Ir$_{3}$Fe intermetallic in Cmcm, no. 63, +2% biaxial strain in the (001) plane, other dimensions held
functional: PBEsol
average nearest-neighbor distance ⟨d$_{NN}$⟩: 2.639 angstrom
minimum first-shell coordination distance d$_{min}$ of Ir: 2.637 angstrom
maximum distance from Ir to its first-shell neighbors: 2.802 angstrom

In$_{5}$AlAs$_{4}$Sb$_{2}$ in Pmm2, no. 25, +1.8% shear strain between [010] and [100]
functional: r2SCAN
average nearest-neighbor distance ⟨d$_{NN}$⟩: 2.631 angstrom
minimum first-shell coordination distance d$_{min}$ of Al: 2.536 angstrom
maximum distance from Al to its first-shell neighbors: 2.651 angstrom

Nb$_{4}$VC$_{3}$ (niobium vanadium carbide) in P6$_{3}$/mmc, no. 194, on the lattice of Nb4AlC3
functional: r2SCAN
average nearest-neighbor distance ⟨d$_{NN}$⟩: 2.286 angstrom
mean bond length between the V site and its 12 nearest neighbours: 3.010 angstrom

ScAsSeTe$_{2}$ in R$\bar{3}$m, no. 166, on the lattice of ScSbSeTe2
functional: r2SCAN+D3(BJ)
average nearest-neighbor distance ⟨d$_{NN}$⟩: 2.848 angstrom
mean bond length between the As site and its 6 nearest neighbours: 2.854 angstrom

HfTiSe$_{2}$Te$_{2}$ in C2/m, no. 12, on the lattice of HfSnSe2Te2
functional: rev-vdW-DF2
average nearest-neighbor distance ⟨d$_{NN}$⟩: 2.736 angstrom
mean bond length between the Ti site and its 6 nearest neighbours: 2.772 angstrom

AgCu$_{3}$ intermetallic in C2/m, no. 12, +2.4% biaxial strain in the (001) plane, other dimensions held
functional: r2SCAN
average nearest-neighbor distance ⟨d$_{NN}$⟩: 2.600 angstrom
minimum first-shell coordination distance d$_{min}$ of Ag: 2.665 angstrom
maximum distance from Ag to its first-shell neighbors: 2.737 angstrom

Sc$_{2}$LiAgS$_{4}$ (scandium lithium silver sulfide) in Ima2, no. 46, on the lattice of Sc2LiAgSe4
functional: HSE06
average nearest-neighbor distance ⟨d$_{NN}$⟩: 2.587 angstrom
mean bond length between the S site and its 5 nearest neighbours: 2.675 angstrom

CeNi$_{2}$P$_{2}$ (cerium nickel phosphide) in I4/mmm, no. 139, +1.6% biaxial strain in the (100) plane, other dimensions held
functional: r2SCAN
average nearest-neighbor distance ⟨d$_{NN}$⟩: 2.437 angstrom
minimum first-shell coordination distance d$_{min}$ of P: 2.282 angstrom
maximum distance from P to its first-shell neighbors: 2.427 angstrom

CuO (copper oxide) in Cmce, no. 64, +1% uniaxial strain along [100], other dimensions held
functional: r2SCAN
average nearest-neighbor distance ⟨d$_{NN}$⟩: 1.958 angstrom
minimum first-shell coordination distance d$_{min}$ of O: 1.958 angstrom
maximum distance from O to its first-shell neighbors: 1.973 angstrom

Au$_{2}$In$_{3}$Sb$_{2}$ (gold indium antimonide) in Fmm2, no. 42, on the lattice of Au2In3Bi2
functional: PBEsol
average nearest-neighbor distance ⟨d$_{NN}$⟩: 2.992 angstrom
Sb-site bond distance averaged over the first neighbor shell: 3.367 angstrom

NbMoIr$_{6}$ intermetallic in P$\bar{6}$m2, no. 187, +2.4% uniaxial strain along [1-100], other dimensions held
functional: r2SCAN
average nearest-neighbor distance ⟨d$_{NN}$⟩: 2.727 angstrom
minimum first-shell coordination distance d$_{min}$ of Ir: 2.711 angstrom
maximum distance from Ir to its first-shell neighbors: 2.881 angstrom

Ir$_{3}$RuCu$_{2}$ intermetallic in P4mm, no. 99, on the lattice of Ir3NiCu2
functional: r2SCAN
average nearest-neighbor distance ⟨d$_{NN}$⟩: 2.552 angstrom
mean bond length between the Ru site and its 12 nearest neighbours: 2.675 angstrom

CrAu$_{5}$ intermetallic in Cmmm, no. 65, -3.6% uniaxial strain along [010], other dimensions held
functional: PBEsol
average nearest-neighbor distance ⟨d$_{NN}$⟩: 2.795 angstrom
minimum first-shell coordination distance d$_{min}$ of Au: 2.793 angstrom
maximum distance from Au to its first-shell neighbors: 2.895 angstrom

Pb$_{7}$Bi$_{2}$ intermetallic in P$\bar{3}$1m, no. 162, -2.4% biaxial strain in the (0001) plane, other dimensions held
functional: r2SCAN
remark: doubtful: the k-mesh, or the interpolation on it, may be too coarse
average nearest-neighbor distance ⟨d$_{NN}$⟩: 3.462 angstrom
minimum first-shell coordination distance d$_{min}$ of Pb: 3.461 angstrom
maximum distance from Pb to its first-shell neighbors: 3.499 angstrom

Hf3Ta2N5 in C2/m, +3.6% biaxial strain in the (001) plane, other dimensions held
functional: r2SCAN
average nearest-neighbor distance ⟨d$_{NN}$⟩: 2.230 angstrom
minimum first-shell coordination distance d$_{min}$ of Ta: 2.231 angstrom
maximum distance from Ta to its first-shell neighbors: 2.409 angstrom

Nb2MoO8 in Cmm2, -1.2% uniaxial strain along [010]
functional: HSE06
remark: doubtful: two programs disagree under PBEsol
average nearest-neighbor distance ⟨d$_{NN}$⟩: 1.823 angstrom
minimum first-shell coordination distance d$_{min}$ of Nb: 1.771 angstrom
maximum distance from Nb to its first-shell neighbors: 2.195 angstrom

HgCd$_{2}$Te$_{3}$ (mercury cadmium telluride) in Cm, no. 8, on the lattice of HgZn2Te3
functional: PBEsol
average nearest-neighbor distance ⟨d$_{NN}$⟩: 2.686 angstrom
mean bond length between the Cd site and its 4 nearest neighbours: 2.685 angstrom

Mn$_{2}$Fe$_{3}$Al intermetallic in P4/mmm, no. 123, on the lattice of Ti2Fe3Al
functional: PBEsol
average nearest-neighbor distance ⟨d$_{NN}$⟩: 2.486 angstrom
mean bond length between the Mn site and its 14 nearest neighbours: 2.658 angstrom

Ca$_{2}$AlGaN$_{2}$ (calcium aluminum gallium nitride) in P4mm, no. 99, on the lattice of Ca2InGaN2
functional: r2SCAN
average nearest-neighbor distance ⟨d$_{NN}$⟩: 2.074 angstrom
Al-site bond distance averaged over the first neighbor shell: 1.810 angstrom

Ta$_{2}$Se$_{3}$ (tantalum selenide) in P2$_{1}$/m, no. 11, +3% biaxial strain in the (001) plane, other dimensions held
functional: r2SCAN
average nearest-neighbor distance ⟨d$_{NN}$⟩: 2.591 angstrom
minimum first-shell coordination distance d$_{min}$ of Se: 2.529 angstrom
maximum distance from Se to its first-shell neighbors: 3.300 angstrom

V$_{4}$N$_{3}$ (vanadium nitride) in I4/mmm, no. 139, on the lattice of Nb4N3
functional: r2SCAN
average nearest-neighbor distance ⟨d$_{NN}$⟩: 2.066 angstrom
V-site bond distance averaged over the first neighbor shell: 2.164 angstrom

Pt in R$\bar{3}$m, no. 166, +2% biaxial strain in the (0001) plane, other dimensions held
functional: r2SCAN
average nearest-neighbor distance ⟨d$_{NN}$⟩: 2.803 angstrom
minimum first-shell coordination distance d$_{min}$ of Pt: 2.803 angstrom
maximum distance from Pt to its first-shell neighbors: 2.873 angstrom

Cd$_{3}$BeS$_{2}$Te$_{2}$ in Pm, no. 6, +1.5% biaxial strain in the (001) plane, other dimensions held
functional: HSE06
average nearest-neighbor distance ⟨d$_{NN}$⟩: 2.435 angstrom
minimum first-shell coordination distance d$_{min}$ of Te: 2.464 angstrom
maximum distance from Te to its first-shell neighbors: 2.914 angstrom

ordered In$_{0.2}$Sc$_{0.8}$N in I4/m, no. 87, +1.5% biaxial strain in the (001) plane, other dimensions held
functional: r2SCAN
average nearest-neighbor distance ⟨d$_{NN}$⟩: 2.238 angstrom
minimum first-shell coordination distance d$_{min}$ of In: 2.268 angstrom
maximum distance from In to its first-shell neighbors: 2.383 angstrom

SrCaHf$_{2}$O$_{6}$ (strontium calcium hafnium oxide) in Pmn2$_{1}$, no. 31
functional: r2SCAN
remark: doubtful
average nearest-neighbor distance ⟨d$_{NN}$⟩: 2.144 angstrom
unit-cell parameter a: 8.047 angstrom
length of lattice vector b: 5.758 angstrom
mean bond length between the Hf site and its 6 nearest neighbours: 2.075 angstrom

ZrC$_{12}$ (zirconium carbide) in Fm$\bar{3}$m, no. 225, on the lattice of ZrB12
functional: r2SCAN
average nearest-neighbor distance ⟨d$_{NN}$⟩: 1.554 angstrom
mean bond length between the C site and its 5 nearest neighbours: 1.799 angstrom

Sr$_{4}$Li$_{3}$AgTe$_{4}$F$_{4}$ in I$\bar{4}$2m, no. 121, -3% uniaxial strain along [110], other dimensions held
functional: r2SCAN
average nearest-neighbor distance ⟨d$_{NN}$⟩: 2.612 angstrom
minimum first-shell coordination distance d$_{min}$ of Li: 2.723 angstrom
maximum distance from Li to its first-shell neighbors: 3.015 angstrom

Ga$_{2}$Al$_{4}$N$_{3}$P$_{3}$ in Cm, no. 8, +2% biaxial strain in the (100) plane, other dimensions held
functional: HSE06
average nearest-neighbor distance ⟨d$_{NN}$⟩: 2.048 angstrom
minimum first-shell coordination distance d$_{min}$ of Al: 1.897 angstrom
maximum distance from Al to its first-shell neighbors: 2.040 angstrom

ZrNiGe$_{4}$ (zirconium nickel germanide) in P4/mmm, no. 123, +2% biaxial strain in the (001) plane, other dimensions held
functional: r2SCAN
average nearest-neighbor distance ⟨d$_{NN}$⟩: 2.543 angstrom
minimum first-shell coordination distance d$_{min}$ of Ge: 2.478 angstrom
maximum distance from Ge to its first-shell neighbors: 3.067 angstrom

layered hexagonal MgMoN$_{2}$, +1% uniaxial strain along [11-20], other dimensions held
functional: HSE06
average nearest-neighbor distance ⟨d$_{NN}$⟩: 2.112 angstrom
minimum first-shell coordination distance d$_{min}$ of Mg: 2.147 angstrom
maximum distance from Mg to its first-shell neighbors: 2.156 angstrom

InHfTi$_{2}$N$_{4}$ (indium hafnium titanium nitride) in P2/m, no. 10, +4.5% shear strain between [001] and [010]
functional: r2SCAN
average nearest-neighbor distance ⟨d$_{NN}$⟩: 2.170 angstrom
minimum first-shell coordination distance d$_{min}$ of N: 2.143 angstrom
maximum distance from N to its first-shell neighbors: 2.289 angstrom

BaF$_{2}$ (barium fluoride) in P4/nmm, no. 129, -1.5% uniaxial strain along [110], other dimensions held
functional: HSE06
average nearest-neighbor distance ⟨d$_{NN}$⟩: 2.602 angstrom
minimum first-shell coordination distance d$_{min}$ of Ba: 2.587 angstrom
maximum distance from Ba to its first-shell neighbors: 2.984 angstrom